Formula, System, Theory, Remark, "Eth (thermochemical, 0 K) [eV]"
polar dissociation of an isolated SnHBr₃ molecule to SnHBr₂⁺ and Br⁻ by electron impact, -, PBE0-D3(BJ)//ωB97X-D3(BJ), not checked against measurements, 7.83
"dissociative electron ionisation of isolated Ti(NH₃) (products: Ti⁺, NH₃, 2 e⁻)", -, r2SCAN-D4//ωB97X-D3(BJ), not checked against measurements, 7.07
ion-pair process e⁻ + BH₂(CO) → [BH₂]⁻ + [CO]⁺ + e⁻ (gas phase), -, PBE0-D3(BJ)//ωB97X-D3(BJ), not checked against measurements; a ground state's spin is unsure, 16.14
gas-phase DI process e⁻ + SiH₂(CO) → 2e⁻ + SiH₂⁺ + CO, -, ωB97M-V//ωB97X-D3(BJ), not checked against measurements, 9.99
the gas-phase ion-pair formation e⁻ + W(CO)4(NH3) → W(CO)4⁻ + NH3⁺ + e⁻, -, r2SCAN-D4//ωB97X-D3(BJ), not checked against measurements, 9.33
gas-phase dissociative ionization e⁻ + MoCl(NCMe) → MoCl + MeCN⁺ + 2 e⁻, NCMe: acetonitrile, PBE0-D3(BJ)//ωB97X-D3(BJ), not checked against measurements; a ground state's spin is unsure, 13.27
gas-phase dissociative ionization e⁻ + MgCl(NEt2) → MgCl + NEt2⁺ (rearranged) + 2 e⁻, -, PBE0-D3(BJ)//ωB97X-D3(BJ), not checked against measurements, 7.99
dissociative electron capture by Se(OH) in the gas phase to form Se⁻ and OH, -, ωB97M-V//ωB97X-D3(BJ), not checked against measurements, 0.83
polar dissociation of an isolated IrCl(CO) molecule to Ir(CO)⁺ and Cl⁻ by electron impact, -, r2SCAN-D4//ωB97X-D3(BJ), not checked against measurements, 8.68
the gas-phase dissociative ionization e⁻ + i-C3F7OCH3 → CH3OC(CF3)2 + F⁺ + 2 e⁻, parent molecule: heptafluoroisopropyl methyl ether, B2GP-PLYP-D3(BJ)//ωB97X-D3(BJ), this method's mean absolute error is over its lab check's limit, 22.00
the gas-phase dissociative ionization e⁻ + Pt(MeCp) → Pt + MeCp⁺ + 2 e⁻, -, r2SCAN-D4//ωB97X-D3(BJ), not checked against measurements; a ground state's spin is unsure, 10.75
gas-phase dissociative ionization e⁻ + MoCp2Cl → MoCp2⁺ + Cl + 2 e⁻, -, PBE0-D3(BJ)//ωB97X-D3(BJ), not checked against measurements, 9.26